Simulation summary

compound & space group & system & theory & result \\
\hline
La$_{2}$MoO$_{6}$ & C2/c & - & r²SCAN+U & net magnetic moment μ 0.00 μB per atom \\
CsLaTh$_{2}$O$_{6}$ & P6$_{3}$/mmc & - & DFT-HSE06 & net magnetic moment μ 0.00 μB per atom \\
ReGeSb & P4/nmm & (111) surface & DFT-PBEsol & surface energy 0.78 J m⁻² \\
Li$_{2}$Mo$_{3}$Se$_{4}$ & P$\bar{1}$ & - & DFT-r2SCAN & theoretical electronic band gap 1.39 eV \\
Ir$_{15}$Ga$_{16}$ & R$\bar{3}$m & neutral Va$_\text{Ir}$ defect & DFT-r2SCAN & net moment change per monovacancy (ΔM$_{vac}$) 0.00 μB \\
Cs2GeTeSe2 & C2/m & - & DFT-HSE06 & theoretical electronic band gap 1.63 eV \\
KNaSrTeI2 & Ibam & - & r²SCAN+rVV10 & CBM effective mass 0.60 mₑ \\
CuNi2Se6 & Pbca & (001) surface, slab: large & DFT-r2SCAN & r2SCAN-calculated adsorption energy E$_{ads}$ for OH 0.85 eV; r2SCAN-calculated adsorption energy E$_{ads}$ for COOH -0.28 eV; r2SCAN adsorption energy difference (OH minus COOH) 1.13 eV \\
BeHgTe2 & #122 & - & DFT-HSE06 & theoretical electronic band gap 1.89 eV \\
Gd$_{2}$YHO$_{3}$ClF & P$\bar{3}$m1 & - & r²SCAN+rVV10 & ΔH$_{f}$ -3.33 eV per atom \\
SnNb6S14 & R3 & - & r²SCAN+rVV10 & crystallographic density D$_{x}$ 4.43 g/cm^3; decomposition energy ΔE$_{d}$ (compound minus competing phases) 68 meV atom⁻¹; E$_{coh}$ 5.18 eV per atom \\
Cu$_{4}$Hf$_{7}$S$_{16}$ & R$\bar{3}$m & - & DFT-r2SCAN & crystallographic density D$_{x}$ 6.03 g/cm^3; decomposition energy ΔE$_{d}$ (compound minus competing phases) -1 meV atom⁻¹; E$_{coh}$ 5.44 eV per atom \\
K$_{3}$SiPo$_{3}$ & C2/c & - & DD-r²SCANH with spin-orbit coupling & theoretical electronic band gap 2.02 eV \\
RhPd4Ga2Ge & Pbam & - & r²SCAN+rVV10 & crystallographic density D$_{x}$ 10.73 g/cm^3; decomposition energy ΔE$_{d}$ (compound minus competing phases) 63 meV atom⁻¹; E$_{coh}$ 4.79 eV per atom; Fermi-level density of states 0.38 per eV per atom \\
CsVO3 & Pbcm & - & evGW0 from r²SCAN & smallest direct gap from eigenvalue self-consistent GW0 6.30 eV \\
ordered Cs$_{1.75}$Li$_{0.25}$PtBr$_{2}$Cl$_{4}$ & Cm & - & HSEsol & theoretical electronic band gap 2.60 eV \\
Ge11Si5O32 & Cmmm & - & DFT-r2SCAN & cell volume per atom 8.8 Å³ per atom \\
Al3TaN4 & P63mc & - & DFT-r2SCAN & net magnetic moment μ 0.00 μB per atom \\
K$_{4}$Nb$_{6}$O$_{13}$ & I4/mmm & - & DFT-r2SCAN & cell volume per atom 13.9 Å³ per atom \\
Al3WMo4O20 & P-1 & - & r²SCAN+U & shear modulus G 26 GPa; elastic modulus (E) 64 GPa \\
CaY$_{7}$Ge$_{8}$Te$_{24}$ & R3 & - & r²SCAN+rVV10 & net magnetic moment μ 0.00 μB per atom \\
YZrAs & P4/nmm & - & DFT-r2SCAN & compression modulus 96 GPa \\
Ba$_{6}$AgS$_{5}$ & P$\bar{3}$m1 & (01$\bar{1}$2) surface & r²SCAN+rVV10 & surface energy 0.62 J m⁻² \\
Ca$_{2}$TaSbO$_{7}$ & C2/m & - & DFT-r2SCAN & cell volume per atom 12.8 Å³ per atom \\